Simulation summary

Y6RuIn2 (space group P31m), Zr substituting for Y (14-fold site), 1 in 18 / LDA / N(E) within ~0.4 eV of E_F 1.207 states/eV per atom
Co2Ni2GeSi3 (space group Pm) / r2SCAN / N(E) within ~0.4 eV of E_F 0.317 states/eV per atom
Ba3Sc2BiO9 (space group P-3m1) / optB88-vdW / N(E) within ~0.4 eV of E_F 0.580 states/eV per atom
BiInNi2O6 (space group R3), neutral vacant Ni site (site 1 of 2), periodic cell with 40 atoms / HSE06 / N(E) within ~0.4 eV of E_F 0.217 states/eV per atom
Hf2Zr4AgAu (space group P4/mmm) / r2SCAN / N(E) within ~0.4 eV of E_F 0.824 states/eV per atom / mixing energy relative to HfZr2Ag and HfZr2Au in the P4/mmm structure -2.868 meV per atom
Zr4SnC2Sb (space group P-6m2) / BEEF-vdW / N(E) within ~0.4 eV of E_F 0.437 states/eV per atom
Mg4IrRhSn2 (space group P-6m2), Ni dopant on a Rh site, 1 in every 4 substituted / PBEsol / N(E) within ~0.4 eV of E_F 0.333 states/eV per atom
Cd4SSe3 (space group C2/m), neutral H at an interstitial site, periodic cell with 32 atoms / HISS / N(E) within ~0.4 eV of E_F 0.066 states/eV per atom
Pt2Al (space group Pnma), Mn substituting for Pt (site 1 of 2), 1 in 16 / PBEsol / N(E) within ~0.4 eV of E_F 0.360 states/eV per atom / spin polarization around the Fermi energy -2.47 % / net spin magnetic moment per cell 4.154 Bohr magnetons / highest spin moment of any atom 3.690 Bohr magnetons
Ti4CuGaN2 (space group P-6m2) / optB86b-vdW / N(E) within ~0.4 eV of E_F 0.588 states/eV per atom
Sr2Cu3InGe4 (space group P-4m2) / PBEsol / N(E) within ~0.4 eV of E_F 0.312 states/eV per atom
Ta3Ru2Al (space group P4/mmm) / SOGGA / N(E) within ~0.4 eV of E_F 0.712 states/eV per atom
Mn3Ga (space group P21/m) / PBEsol (remark: doubtful) / N(E) within ~0.4 eV of E_F 1.017 states/eV per atom / spin polarization around the Fermi energy 0.17 % / highest spin moment of any atom 2.196 Bohr magnetons [observed: Mn3Ga (D0_22, I4/mmm): ordered moment 3.29 μB (for Mn, 2b site, total magnitude, tilted 21 deg from c-axis, neutron diffraction)]
Ag2Sn (space group P-62m), Pb dopant on an Ag site (13-fold site), 1 in every 18 substituted / r²SCAN+SOC / N(E) within ~0.4 eV of E_F 0.311 states/eV per atom
HfTi2TaN4 (space group Pmm2), neutral vacant Hf site, periodic cell with 32 atoms / WC / N(E) within ~0.4 eV of E_F 0.329 states/eV per atom
Ti5Mo3 (space group Pmm2) / SG4 / N(E) within ~0.4 eV of E_F 1.460 states/eV per atom